NH₂* on Al/Cu-terminated η2-CuAl(001), Miller indices in the b < c < a setting; rev-vdW-DF2; shortest adsorbate-to-substrate N–Al bond distance 2.04 Å; d_N–H of the adsorbed species 1.03 Å
Me-amd adsorbed on Al-terminated Ni2Al3(10-11), Me-amd: N,N'-dimethylacetamidinate; rev-vdW-DF2; shortest adsorbate-to-substrate N–Al bond distance 1.95 Å; maximum C-N bond length within the adsorbate 1.47 Å; d(C–C) in the adsorbate 1.51 Å